{"compound": "alpha-quartz SiO2", "space_group": "P3_221, no. 154", "system": "As at the Si position complexed with a F interstitial, most favourable atomic arrangement for each defect charge", "method": "DD-r2SCAN", "remark": "the supercell may bias an open shell's anisotropy; not checked against measurements", "lowest principal value of the force dipole tensor at defect charge q = +1, Fermi level at the top of the valence band (positive when it dilates the crystal) [eV]": -1.4, "intermediate principal double-force moment of the defect (elastic dipole, positive = expansive), charge +1, Fermi level at the top of the valence band [eV]": 1.5, "elastic dipole tensor, max. principal value (q = +1, EF at VBM, > 0 for expansion) [eV]": 3.9}
{"compound": "wurtzite GaN", "space_group": "P63mc", "system": "Si on N's site, in its lowest form at each charge", "method": "DD-r2SCAN", "remark": "not checked against measurements", "lowest eigenvalue of the elastic dipole tensor in charge state 0 (positive for lattice expansion) [eV]": 17.1, "second-largest principal component of the elastic dipole tensor for charge state 0 (positive if the defect expands the lattice) [eV]": 23.8, "largest principal value of the elastic dipole tensor in charge state 0 (positive for lattice expansion) [eV]": 26.1}
{"compound": "rutile SnO2", "space_group": "P4_2/mnm, no. 136", "system": "Zn at the Sn position, most favourable atomic arrangement for each defect charge", "method": "DD-r2SCAN", "remark": "the supercell may bias an open shell's anisotropy; not checked against measurements", "lowest principal value of the force dipole tensor at defect charge q = -1, Fermi level at the top of the valence band (positive when it dilates the crystal) [eV]": 1.3, "intermediate principal double-force moment of the defect (elastic dipole, positive = expansive), charge -1, Fermi level at the top of the valence band [eV]": 1.8, "elastic dipole tensor, max. principal value (q = -1, EF at VBM, > 0 for expansion) [eV]": 7.4}
{"compound": "θ-Al2O3", "space_group": "C2/m, no. 12", "system": "Hf at the Al position, most favourable atomic arrangement for each defect charge", "method": "HSE06", "remark": "not checked against measurements", "lowest principal value of the force dipole tensor at defect charge q = -1, Fermi level at the top of the valence band (positive when it dilates the crystal) [eV]": 12.3, "intermediate principal double-force moment of the defect (elastic dipole, positive = expansive), charge -1, Fermi level at the top of the valence band [eV]": 17.2, "elastic dipole tensor, max. principal value (q = -1, EF at VBM, > 0 for expansion) [eV]": 19.1}
{"compound": "HfZrO4", "space_group": "Pc", "system": "Rh on Hf's site, an ordered alloy, in its lowest form at each charge", "method": "DD-r2SCAN", "remark": "the supercell may bias an open shell's anisotropy; not checked against measurements", "lowest principal value of the force dipole tensor at defect charge q = +1, Fermi level at the top of the valence band (positive when it dilates the crystal) [eV]": -7.0, "intermediate principal double-force moment of the defect (elastic dipole, positive = expansive), charge +1, Fermi level at the top of the valence band [eV]": 0.7, "elastic dipole tensor, max. principal value (q = +1, EF at VBM, > 0 for expansion) [eV]": 7.8}
{"compound": "4H-SiC", "space_group": "P63mc", "system": "interstitial Cr, in the lowest form on its migration path", "method": "HSE06", "remark": "the supercell may bias an open shell's anisotropy; a doubtful electronic state; not checked against measurements", "lowest eigenvalue of the elastic dipole tensor in charge state 0 (positive for lattice expansion) [eV]": 2.7, "second-largest principal component of the elastic dipole tensor for charge state 0 (positive if the defect expands the lattice) [eV]": 14.6, "largest principal value of the elastic dipole tensor in charge state 0 (positive for lattice expansion) [eV]": 14.6}
{"compound": "theta-CuAl2", "space_group": "I4/mcm, no. 140", "system": "Mo at the Al position", "method": "r2SCAN", "remark": "not checked against measurements", "lowest eigenvalue of the elastic dipole tensor (positive for lattice expansion) [eV]": -2.8, "P2, elastic dipole tensor eigenvalue with P1 ≤ P2 ≤ P3 (positive for expansion) [eV]": -1.5, "highest principal component of the elastic dipole tensor, P_max (positive for expansion of the host) [eV]": -0.5}
{"compound": "monoclinic HfO2", "space_group": "P21/c", "system": "interstitial Mn, in the lowest form on its migration path", "method": "HSE06", "remark": "a rival form or path lies close; the supercell may bias an open shell's anisotropy; not checked against measurements", "lowest principal value of the force dipole tensor at defect charge q = +3, Fermi level at the top of the valence band (positive when it dilates the crystal) [eV]": 1.7, "intermediate principal double-force moment of the defect (elastic dipole, positive = expansive), charge +3, Fermi level at the top of the valence band [eV]": 14.1, "elastic dipole tensor, max. principal value (q = +3, EF at VBM, > 0 for expansion) [eV]": 20.6}
{"compound": "β-Si3N4", "space_group": "P6_3/m, no. 176", "system": "Rh interstitial, most favourable atomic arrangement for each defect charge", "method": "DD-r2SCAN", "remark": "the supercell may bias an open shell's anisotropy; not checked against measurements", "lowest eigenvalue of the elastic dipole tensor in charge state 0 (positive for lattice expansion) [eV]": 1.4, "second-largest principal component of the elastic dipole tensor for charge state 0 (positive if the defect expands the lattice) [eV]": 6.5, "largest principal value of the elastic dipole tensor in charge state 0 (positive for lattice expansion) [eV]": 7.7}
{"compound": "InGaZnO4", "space_group": "P2/m, no. 10", "system": "Zn-on-Ga antisite defect, ordered-cation model, ground-state structure for each q", "method": "DD-r2SCAN", "remark": "the supercell may bias an open shell's anisotropy; not checked against measurements", "lowest principal value of the force dipole tensor at defect charge q = +1, Fermi level at the top of the valence band (positive when it dilates the crystal) [eV]": 6.4, "intermediate principal double-force moment of the defect (elastic dipole, positive = expansive), charge +1, Fermi level at the top of the valence band [eV]": 8.4, "elastic dipole tensor, max. principal value (q = +1, EF at VBM, > 0 for expansion) [eV]": 10.8}
{"compound": "beta-Ga2O3", "space_group": "C2/m, no. 12", "system": "C at the O position complexed with F at the O position, most favourable atomic arrangement for each defect charge", "method": "r2SCAN", "remark": "not checked against measurements", "lowest principal value of the force dipole tensor at defect charge q = +1, Fermi level at the top of the valence band (positive when it dilates the crystal) [eV]": -3.1, "intermediate principal double-force moment of the defect (elastic dipole, positive = expansive), charge +1, Fermi level at the top of the valence band [eV]": 11.4, "elastic dipole tensor, max. principal value (q = +1, EF at VBM, > 0 for expansion) [eV]": 13.4}
{"compound": "wurtzite AlN", "space_group": "P63mc", "system": "O on N's site next to a vacancy of Al, in its lowest form at each charge", "method": "HSE06", "remark": "the spin is unsure; not checked against measurements", "lowest eigenvalue of the elastic dipole tensor in charge state 0 (positive for lattice expansion) [eV]": 1.3, "second-largest principal component of the elastic dipole tensor for charge state 0 (positive if the defect expands the lattice) [eV]": 1.6, "largest principal value of the elastic dipole tensor in charge state 0 (positive for lattice expansion) [eV]": 6.5}